Computed values

beta-silicon nitride, B substitutional on Si neighboring a Hf substitutional on Si (B_Si–Hf_Si), charge 0, spin 1/2, about Cs symmetry, nucleus: N with 1 B at 1.59 Å, 1 Si at 1.76 Å and 1 Hf at 2.04 Å, with the most spin
functional: HSE06
p contribution to the site's PAW-sphere spin magnetisation: 0.470 electrons

H-decorated O vacancy near the Al2O3 interface on the In-terminated InP(001) surface, 0.1 Å into the amorphous Al2O3 from interface 1, the upper cation-terminated (001) face of InP against Al2O3
functional: HSE06
remark: one site in one model; includes a wider rearrangement of the stack; the passivant doesn't stay bonded at the defect; a nearby site is lower; a lower state of another sort isn't counted; not checked against measurements
H binding energy relative to the gas-phase atom (positive when bound, EF midway between the VBM and CBM of InP): 3.66 eV

cleavage of the Si–Si bond in the Si cluster model SiH2(SiH3)-SiH3 by aqueous F⁻, extra explicit waters: 2, etchant: 1 M, mechanism: associative
functional: ωB97M-V/SMD//B3LYP-D4
remark: this method missed its lab check; the change with temperature is unreliable; rough, as its top isn't a saddle
largest free energy barrier at 80 °C measured from the reactants or any preceding minimum: 88.6 kJ/mol
decadic logarithm of the Eyring–Polanyi rate per bond in s⁻¹ at 80 °C with etchant at 1 mol dm⁻³: -0.2

B substituting for C, plus added H, near the SiO2/4H-SiC(11-20) interface, 2.2 Å deep in the 4H-SiC, measured from interface 1
functional: r2SCAN
remark: one site in one model; not checked against measurements
passivation reaction energy referenced to H2 molecules, with the Fermi level at midgap of 4H-SiC (negative = exothermic): -0.24 eV

amorphous indium-gallium oxide (1:1 In:Ga), Ga atom (bonded to 4 O; 3.51 Å from the defect) at an O vacancy holding two H (charge +2; as one H on metal and a hydroxyl; the missing O was bonded to 3 Ga; nearest metals Ga at 1.9 Å, Ga at 2.0 Å, Ga at 2.4 Å, In at 3.3 Å and Ga at 3.3 Å)
functional: HSE06 on r2SCAN geometries
remark: such values missed their lab check; a learned potential made the glass
⁷¹Ga quadrupolar coupling constant C_Q: 13.5 MHz

SiHCl3* → SiHCl2* + Cl* on I-precovered, Si-terminated TaSi2(10-12) (6.5 I/nm²), supercell area of 1.53 nm²
functional: optB88-vdW//rev-vdW-DF2
remark: the same calculation in rev-vdW-DF2 missed its lab check on clean surfaces' barriers; the surface itself rearranges; the layer rearranges into a higher form than its reference, and a lower one may exist; the search may have missed a lower arrangement of the layer; it binds differently on the clean surface
change in transition-state energy from the clean surface, with both energies relative to the gas: 2.46 eV

w-Al0.67Sc0.33N(0001) capacitor (W(110) electrodes, shorted, V = 0), 8 cation planes thick, ordered alloy with zigzag chains of the rarer cation, bcc W strained to fit the film, abrupt single-domain model, with 1/3 N added for each outermost cation at its top interface, polarized toward the top interface, at the interface that the polarization points toward
functional: r2SCAN+rVV10
remark: not checked against measurements
height of the first electrode layer above the film's outermost cations: 2.91 Å
buckling of the interfacial electrode plane: 0.27 Å
QTAIM charge per unit area on the closer half of the electrode: 1.28 e/nm²
mean QTAIM charge of the outermost N atoms in the film: -2.05 e
maximum protrusion of film nitrogen beyond the film's outermost cations: 1.74 Å

a-SiO_x with x = 1.5 (simulation cell: Si44O66), reaction Si-O + NH3 → Si-NH2 + H-O of one molecule with one Si-O bond, mean of representative bonds, n = 3
functional: r2SCAN on r2SCAN+rVV10 geometries
remark: barely checked against measurements; the glass is a bond-switching model; probably about 0.2 eV too low, to judge by coupled cluster on molecules
energy of the transition state with respect to the separated reactants (free molecule and glass): 2.09 eV

dissociation step *CHNC(CH3)NC → *CH3C(N)NC + *CH on the (110) facet of RuAl terminated by both Al and Ru
functional: rev-vdW-DF2
remark: not checked against measurements
reaction energy with each species adsorbed separately: -0.26 eV

hydroxylated alpha-Al2O3 (0001) carrying 15.3 × 10¹⁴ bridging OH/cm², band of the O-H stretch of hydrogen-bonded OH bonded to two Al and Ru (one mode per cell) at the reacting site after the step Ru(dmbd)(CO)3 → Ru(dmbd)(CO)2* + CO (dmbd = 2,3-dimethylbutadiene), 1.4 nm² surface cell
functional: r2SCAN+rVV10
remark: such values missed their lab check in r2SCAN+rVV10; the product may have lower forms; rough for a hydrogen-bonded group
Morse-estimated fundamental ν01: 3234 cm-1

zirconium diboride (space group P6/mmm), Os in solid solution, chemical-potential range limited by precipitation of the pure elements or by vacancies forming spontaneously, without other compounds as competing phases
functional: PBEsol on r2SCAN geometries
remark: the same calculation in r2SCAN missed its lab check; may not be converged with the cell's size; this route is in doubt
activation energy for Zr-vacancy-mediated diffusion at equilibrium under Zr-rich conditions, referenced to the most stable site: 10.38 eV
equilibrium activation energy Q for diffusion via Zr vacancies in the B-rich limit, measured from its lowest-energy site: 7.04 eV

Ta4N5 (space group I4/m), interstitial Bi (Bi_i) diffusion
functional: optB86b-vdW on r2SCAN geometries
remark: not checked against measurements; a lower path may be missing
activation energy for migration in the [001] direction: 4.68 eV
upper bound on the migration barrier for three-dimensional diffusion: 5.00 eV
dissolution energy of Bi at the rate-limiting saddle point (reference: bulk bismuth): 12.22 eV
activation energy for migration as a true interstitial, with no stop on a host atom's site: 4.77 eV